compound	space group	system	theory	50% thermal conductivity accumulation frequency at 100 nm grain size [cm⁻¹]	90% thermal conductivity accumulation frequency at 100 nm grain size [cm⁻¹]
ordered Ba1.5Sr0.5Si	#26	at T = 300 K	r2SCAN meta-GGA	33	89